DFT results

H at an interstitial site in amorphous In-Al-Zn oxide (In:Al:Zn = 3:1:2 at. ratio), model 2 (154 atoms/cell), Fermi level at EC, reservoir ½H2 by HISS (remark: a learned potential made the glass; not checked against measurements; includes a lasting rearrangement of the glass) -> formation energy of a hydroxyl with two nearby trapped electrons at the most stable site in charge state -1 -0.36 eV
H at an interstitial site in amorphous In-W oxide (In:W = 14:1 at. ratio), model 3 (156 atoms/cell), Fermi level at EC, reservoir ½H2 by DD-PBE0 (remark: a learned potential made the glass; not checked against measurements) -> lowest defect formation energy over all sites, charge state +1 -1.27 eV, formation energy at the most stable site in charge state -1 (hydride only at charge -1) 0.70 eV, formation energy of a hydroxyl with two nearby trapped electrons at the most stable site in charge state -1 0.15 eV
interstitial H in amorphous In-Si oxide (In:Si = 14:1), 152-atom sample no. 2, Fermi level at the conduction band minimum, against ½H2 by HISS (remark: a learned potential made the glass; not checked against measurements; includes a lasting rearrangement of the glass) -> formation energy of a hydroxyl with two nearby trapped electrons at the most stable site in charge state -1 -0.08 eV
an O vacancy in amorphous In-Ga oxide (In:Ga = 2:1), 180-atom sample no. 7, Fermi level at the conduction band minimum, against ½O2 by HISS (remark: a learned potential made the glass; not checked against measurements; corrected for the glass's own relaxation) -> lowest defect formation energy over all sites, charge state +2 1.89 eV
H at an interstitial site in amorphous In-Sn-Zn oxide (In:Sn:Zn = 1:1:1 at. ratio), model 5 (150 atoms/cell), Fermi level at EC, reservoir ½H2 by HISS (remark: a learned potential made the glass; not checked against measurements) -> lowest defect formation energy over all sites, charge state +1 -1.28 eV, formation energy at the most stable site in charge state -1 (hydride only at charge -1) 0.15 eV
interstitial H in amorphous In-Ti oxide (In:Ti = 5:1), 155-atom sample no. 1, Fermi level at the conduction band minimum, against ½H2 by HSE06 (relaxed in HSE06) (remark: a learned potential made the glass; not checked against measurements; includes a lasting rearrangement of the glass) -> formation energy of a hydroxyl with two nearby trapped electrons at the most stable site in charge state -1 -0.50 eV
oxygen vacancy (V_O) in amorphous InGaZnO4 quenched at 3 K/ps, model 1 (168 atoms/cell), Fermi level at EC, reservoir ½O2 by HISS (remark: a learned potential made the glass; not checked against measurements) -> lowest defect formation energy over all sites, charge state +2 3.01 eV
an O vacancy in amorphous Ga-Zn oxide (Ga:Zn = 1:2), 156-atom sample no. 3, Fermi level at the conduction band minimum, against ½O2 by HSE06 hybrid DFT (remark: a learned potential made the glass; not checked against measurements; corrected for the glass's own relaxation) -> lowest defect formation energy over all sites, charge state +2 3.31 eV
H at an interstitial site in amorphous In-Sn-Zn oxide (In:Sn:Zn = 4:1:1 at. ratio), model 3 (150 atoms/cell), Fermi level at EC, reservoir ½H2 by HISS (remark: a learned potential made the glass; not checked against measurements; includes a lasting rearrangement of the glass) -> formation energy of a hydroxyl with two nearby trapped electrons at the most stable site in charge state -1 0.01 eV
H at an interstitial site in amorphous Sn-Zn oxide (Sn:Zn = 1:2 at. ratio), model 4 (154 atoms/cell), Fermi level at EC, reservoir ½H2 by HSE06 hybrid DFT (remark: a learned potential made the glass; not checked against measurements) -> lowest defect formation energy over all sites, charge state +1 -1.11 eV, formation energy at the most stable site in charge state -1 (hydride only at charge -1) 0.82 eV
H at an interstitial site in amorphous In-W-Zn oxide (In:W:Zn = 3:1:2 at. ratio), mean across samples, EF at CBM, reservoir ½H2 by HSE06 hybrid DFT (remark: a learned potential made the glass; not checked against measurements; single trapped electrons weren't searched, and may be lower in hybrids) -> lowest defect formation energy over all sites, charge state +1 -0.67 eV, formation energy at the most stable site in charge state -1 (hydride only at charge -1) 0.04 eV